Calculated properties

formula  symmetry  system  theory  surface energy per unit area [J/m2]
MnOs3  P63/mmc  (0001) surface  DFT-r2SCAN  2.67
ilmenite-type zinc metagermanate  -  (0001)-oriented surface  DFT-r2SCAN  0.62